Calculated properties

Nb2GaC MAX phase (space group P6_3/mmc), (10-10) in-plane biaxial strain of +2.4% by DFT-HSE06 (remark: without LO-TO splitting) -> highest optical phonon frequency at Γ 668 1/cm
CsCl-type MnRh by PBEsol+DMFT -> maximum long-time d-shell magnetic moment in the paramagnetic phase 3.803 μ_B, largest instantaneous d-electron local moment 3.931 μ_B
BaLa3Zn2 (space group P4mm) by DFT-HSE06 -> elastic modulus C44 18.43 GPa, ν_VRH 0.226, polycrystalline longitudinal elastic wave velocity v_l 3.112 km/s, transverse sound velocity v_t of the polycrystalline aggregate 1.851 km/s, Debye characteristic temperature from elastic data 188.0 K
NaAlAsH (space group P6_3mc) by DFT-HSE06 -> E_form -0.51 eV/atom
potassium indium iodide (K3In2I5) (space group C2/m) by HSEsol -> calculated band-gap energy 3.05 eV
PoCl (space group C2/m) by r²SCAN+D3(BJ) -> average volume per atom 30.9 A^3/atom
AuCuHgSnS4 (space group I-4) by DFT (LDA) -> average volume per atom 21.6 A^3/atom
intermetallic MnCoPtAl (space group F-43m) by DFT-PBEsol -> calculated band-gap energy 0.00 eV